{"formula": "titanium pyroarsenate", "sg": "C2/c", "case": "self-trapped hole (STH)", "xc": "r2SCAN", "energy gain of the trapped state over the delocalized state [eV]": 0.76, "Et − Ev [eV]": 2.09, "strain energy of the distorted lattice [eV]": 1.33, "hopping activation energy Ea [eV]": 0.40}
{"formula": "Ba3Sn2", "sg": "P43212", "case": "self-trapped electron", "xc": "r2SCAN", "remark": "no self-trapped carrier was found", "energy gain of the trapped state over the delocalized state [eV]": 0.00}
{"formula": "calcium thiocyanate", "sg": "C2/c", "case": "electron self-trapping", "xc": "r2SCAN", "energy gain of the trapped state over the delocalized state [eV]": 0.67, "Ec − Et [eV]": 2.56, "strain energy of the distorted lattice [eV]": 1.89, "hopping activation energy Ea [eV]": 0.67}
{"formula": "ordered Cd0.75Zn0.25Te", "sg": "P-43m", "case": "self-trapped hole (STH)", "xc": "r2SCAN+rVV10", "remark": "no self-trapped carrier was found", "energy gain of the trapped state over the delocalized state [eV]": 0.00}
{"formula": "wolframite-type GaTaO4", "sg": "P2/c", "case": "self-trapped electron", "xc": "r2SCAN", "energy gain of the trapped state over the delocalized state [eV]": 0.27, "Ec − Et [eV]": 1.30, "strain energy of the distorted lattice [eV]": 1.03, "hopping activation energy Ea [eV]": 0.11}
{"formula": "U3CdNa4N8", "sg": "R-3m", "case": "electron self-trapping", "xc": "r2SCAN", "energy gain of the trapped state over the delocalized state [eV]": 0.17, "Ec − Et [eV]": 0.54, "strain energy of the distorted lattice [eV]": 0.37, "hopping activation energy Ea [eV]": 0.05}
{"formula": "wurtzite-stannite MgCu2SiS4", "case": "electron self-trapping", "xc": "r2SCAN", "remark": "no self-trapped carrier was found", "energy gain of the trapped state over the delocalized state [eV]": 0.00}
{"formula": "niocalite NbCa7Si4O17F", "case": "electron self-trapping", "xc": "r2SCAN", "energy gain of the trapped state over the delocalized state [eV]": 1.17, "Ec − Et [eV]": 2.33, "strain energy of the distorted lattice [eV]": 1.16}
{"formula": "ordered Mg0.125Zn0.875O", "sg": "P3m1", "case": "self-trapped hole (STH)", "xc": "r2SCAN", "remark": "no self-trapped carrier was found", "energy gain of the trapped state over the delocalized state [eV]": 0.00}
{"formula": "half-Heusler BiPdDy", "case": "electron self-trapping", "xc": "r2SCAN", "remark": "no self-trapped carrier was found", "energy gain of the trapped state over the delocalized state [eV]": 0.00}
{"formula": "Ag5SbS4", "sg": "Cmc21", "case": "self-trapped electron", "xc": "r2SCAN", "remark": "no self-trapped carrier was found", "energy gain of the trapped state over the delocalized state [eV]": 0.00}
{"formula": "ZnK4As2", "sg": "R-3m", "case": "electron self-trapping", "xc": "r2SCAN+rVV10", "remark": "no self-trapped carrier was found", "energy gain of the trapped state over the delocalized state [eV]": 0.00}
{"formula": "MgBa3Sb2O9", "sg": "P6_3/mmc", "case": "self-trapped hole (STH)", "xc": "r2SCAN", "energy gain of the trapped state over the delocalized state [eV]": 0.45, "Et − Ev [eV]": 1.52, "strain energy of the distorted lattice [eV]": 1.07}
{"formula": "SnGeS3", "sg": "P2_1/c", "case": "self-trapped hole (STH)", "xc": "r2SCAN+rVV10", "remark": "no self-trapped carrier was found", "energy gain of the trapped state over the delocalized state [eV]": 0.00}
{"formula": "cotunnite-type calcium fluoride", "case": "self-trapped hole (STH)", "xc": "r2SCAN", "energy gain of the trapped state over the delocalized state [eV]": 1.85, "Et − Ev [eV]": 4.70, "strain energy of the distorted lattice [eV]": 2.85, "hopping activation energy Ea [eV]": 0.49}
{"formula": "grossite CA2", "case": "electron self-trapping", "xc": "r2SCAN", "remark": "no self-trapped carrier was found", "energy gain of the trapped state over the delocalized state [eV]": 0.00}
{"formula": "LiSeF5", "sg": "Cc", "case": "self-trapped hole (STH)", "xc": "r2SCAN", "energy gain of the trapped state over the delocalized state [eV]": 1.55, "Et − Ev [eV]": 3.64, "strain energy of the distorted lattice [eV]": 2.09}
{"formula": "Mg2BaP2", "sg": "P-3m1", "case": "electron self-trapping", "xc": "r2SCAN+rVV10", "remark": "no self-trapped carrier was found", "energy gain of the trapped state over the delocalized state [eV]": 0.00}
{"formula": "CaBr2·6H2O", "sg": "P321", "case": "self-trapped hole (STH)", "xc": "r2SCAN+rVV10", "energy gain of the trapped state over the delocalized state [eV]": 0.91, "Et − Ev [eV]": 2.58, "strain energy of the distorted lattice [eV]": 1.67, "hopping activation energy Ea [eV]": 0.13}
{"formula": "Bi2Ba5O10", "sg": "Cc", "case": "self-trapped hole (STH)", "xc": "r2SCAN", "energy gain of the trapped state over the delocalized state [eV]": 0.76, "Et − Ev [eV]": 1.49, "strain energy of the distorted lattice [eV]": 0.73}
{"formula": "C14H6K2O18Tb2", "sg": "P-1", "case": "electron self-trapping", "xc": "r2SCAN+rVV10", "remark": "the carrier may be free", "energy gain of the trapped state over the delocalized state [eV]": 0.95, "Ec − Et [eV]": 2.05, "strain energy of the distorted lattice [eV]": 1.10}
{"formula": "anorthite (CAS2)", "sg": "P-1", "case": "electron self-trapping", "xc": "r2SCAN", "remark": "no self-trapped carrier was found", "energy gain of the trapped state over the delocalized state [eV]": 0.00}
{"formula": "majindeite (Mo3Mg2O8)", "case": "self-trapped hole (STH)", "xc": "r2SCAN", "energy gain of the trapped state over the delocalized state [eV]": 0.42, "Et − Ev [eV]": 0.96, "strain energy of the distorted lattice [eV]": 0.54, "hopping activation energy Ea [eV]": 0.12}
{"formula": "ordered CdTe0.75Se0.25", "sg": "Pmm2", "case": "electron self-trapping", "xc": "r2SCAN+rVV10", "remark": "no self-trapped carrier was found", "energy gain of the trapped state over the delocalized state [eV]": 0.00}
{"formula": "SnCdAg2Se2S2", "sg": "Fmm2", "case": "electron self-trapping", "xc": "r2SCAN+rVV10", "remark": "no self-trapped carrier was found", "energy gain of the trapped state over the delocalized state [eV]": 0.00}
{"formula": "BiCa2SrN", "sg": "P4/mmm", "case": "self-trapped hole (STH)", "xc": "r2SCAN+rVV10", "remark": "no self-trapped carrier was found", "energy gain of the trapped state over the delocalized state [eV]": 0.00}
{"formula": "Bi2P4O13", "sg": "C2/c", "case": "self-trapped hole", "xc": "r2SCAN", "energy gain of the trapped state over the delocalized state [eV]": 0.93, "Et − Ev [eV]": 2.38, "strain energy of the distorted lattice [eV]": 1.45, "hopping activation energy Ea [eV]": 0.09}
{"formula": "ordered Mg0.25Zn0.75Se", "sg": "I-42m", "case": "self-trapped hole (STH)", "xc": "r2SCAN", "remark": "no self-trapped carrier was found", "energy gain of the trapped state over the delocalized state [eV]": 0.00}
{"formula": "CrMnK3O8", "sg": "R3m", "case": "electron self-trapping", "xc": "r2SCAN", "energy gain of the trapped state over the delocalized state [eV]": 0.61, "Ec − Et [eV]": 1.24, "strain energy of the distorted lattice [eV]": 0.63}
{"formula": "ordered LiTa0.75Nb0.25O3", "sg": "R3", "case": "self-trapped hole (STH)", "xc": "r2SCAN", "energy gain of the trapped state over the delocalized state [eV]": 0.77, "Et − Ev [eV]": 2.12, "strain energy of the distorted lattice [eV]": 1.35, "hopping activation energy Ea [eV]": 0.15}
{"formula": "ordered Mg0.5Zn0.5Te0.5Se0.5", "sg": "R3m", "case": "electron self-trapping", "xc": "r2SCAN+rVV10", "remark": "no self-trapped carrier was found", "energy gain of the trapped state over the delocalized state [eV]": 0.00}
{"formula": "Sr2BiV3O11", "sg": "P-1", "case": "self-trapped hole", "xc": "r2SCAN", "energy gain of the trapped state over the delocalized state [eV]": 0.57, "Et − Ev [eV]": 1.42, "strain energy of the distorted lattice [eV]": 0.85}